DFT results

Crystal; Space group; System; Functional; Remark; Result
Na4Ag3Al10Si4; I4/mmm; pair: Ag Al; PET-MAD, in a cluster expansion on structures that the potential relaxed and DFT didn't; or higher; temperature of complete disorder from a cluster expansion fitted to a machine-learned potential 4000 K
MgNi3O4; Pm-3m; -; r2SCAN+U; -; atomic volume 9.2 Å3/atom